Calculated properties

Calculations on Ba1 Cr1 S2 (No. 129) with HSE06 yield a hole density-of-states effective mass of 1.7 mₑ and an effective density of states in the valence band at room temperature of 5.7e+19 per cm³. Calculations on C16H14Cl2N2O2 (P21/c) with r2SCAN+rVV10 yield a minimum H–N interatomic distance of 1.02 Å, a minimum C–H interatomic distance of 1.08 Å, a minimum C–O interatomic distance of 1.23 Å, a d$_{NN}$(C–C) of 1.39 Å and a minimum C–Cl interatomic distance of 1.73 Å. With r2SCAN+U, we obtain for Rb2MgNiF6 (P4/mmm) a valence-band hole effective mass within the ab plane of 42 mₑ and a c-axis hole mass m$_h$,c of 8.5 mₑ. With HSE06, we obtain for C18H14O2S2 (P-1) a calculated direct band gap of 1.60 eV and a bandgap calculated with spin–orbit coupling (SOC) of 1.29 eV.